Computed values

AlIn5As4Sb2 (space group P1), neutral Cu interstitial (Cu_i), supercell size: 24 atoms, reference: pure elements; SCAN (remark: doubtful: it includes the strain energy of another functional's geometry); energy of formation: 1.30 eV
MoV3 (space group Fm-3m), neutral vanadium vacancy (Vac_V) (next to 4 Mo and 4 V), in the vanadium-rich limit, using a cell of 32 atoms; HSE06 hybrid DFT (remark: doubtful: it includes the strain energy of another functional's geometry); energy of formation: 2.85 eV
Ga4NP2As (space group P3m1), neutral As vacancy (VAs), supercell size: 32 atoms, reference: pure elements; HSE06 hybrid DFT (remark: doubtful: it includes the strain energy of another functional's geometry); energy of formation: 2.71 eV
BaPbCl4 (space group P4/mmm), neutral Ba-on-Pb antisite, 24-atom cell, from the pure elements; BLYP; energy of formation: -4.55 eV
Hf2Ti2VN5 (space group R-3m), neutral Ti vacancy, 40-atom cell, from the pure elements; HSE06 hybrid DFT (remark: doubtful: it includes the strain energy of another functional's geometry); energy of formation: 2.45 eV
AgMgCsS2 (space group Cmme), neutral S antisite on the Ag site (SAg), supercell size: 30 atoms, reference: pure elements; DFT-LDA (remark: doubtful: it includes the strain energy of another functional's geometry); energy of formation: 1.05 eV
ScPt2Zn (space group P63/mmc), neutral Sc-on-Pt antisite, 32-atom cell, from the pure elements; PET-MAD-S 1.6 (machine-learned potential); energy of formation: 0.69 eV
GeSi4C4Sn (space group Cm), neutral C antisite on the Si site (CSi) (4-fold site), supercell size: 30 atoms, reference: pure elements; rev-vdW-DF2 (remark: doubtful: it includes the strain energy of another functional's geometry); energy of formation: 3.73 eV
SnZr6Mg (space group P-6m2), neutral Sn self-interstitial (Sn_i), supercell size: 24 atoms, reference: pure elements; DFT (PBEsol); energy of formation: 2.53 eV
AgLaCaSi3 (space group Fmmm), neutral Si self-interstitial (Si_i), supercell size: 24 atoms, reference: pure elements; HSE06 hybrid DFT (remark: doubtful: it includes the strain energy of another functional's geometry); energy of formation: 2.20 eV
Sc4AsSb3 (space group Cmmm), neutral Sc vacancy (next to 2 As and 4 Sb), 32-atom cell, from the pure elements; PET-OMat-S (machine-learned potential); energy of formation: 3.72 eV
AgNi6S8 (space group R-3), neutral S vacancy (VS) (next to 1 Ag and 3 Ni), supercell size: 30 atoms, reference: pure elements; HSE06 hybrid DFT (remark: doubtful: it includes the strain energy of another functional's geometry); energy of formation: 0.81 eV